* orthorhombic La2Pt3GaSi4 (lanthanum platinum gallium silicide) (No. 72), (211) surface: r2SCAN surface energy 1.33 J/m²
* tetragonal W2Si (tungsten silicide) (No. 140): r2SCAN energy of the cheapest swap of two unlike atoms 3.99 eV
* RbCu2I3 (Cmcm): r2SCAN+rVV10 density 4.92 g/cm³, energy above competing phases 13 meV/atom, cohesive energy 2.91 eV/atom
* cubic ScCo2Ga intermetallic (No. 225), neutral Co monovacancy, Co-rich growth conditions: r2SCAN formation energy 0.38 eV
* orthorhombic SrNi5As3 (strontium nickel arsenide) (No. 63), (001) surface, treated as non-magnetic: r2SCAN surface energy 1.29 J/m²
* CoPd3 (Pm-3m): r2SCAN density 11.03 g/cm³, energy above competing phases 34 meV/atom, cohesive energy 4.25 eV/atom
* trigonal Gd2PI2 (No. 164): r2SCAN+rVV10 formation energy -1.73 eV per atom
* tetragonal Fe4Ni5 intermetallic (No. 139): r2SCAN net magnetic moment 1.64 μB per atom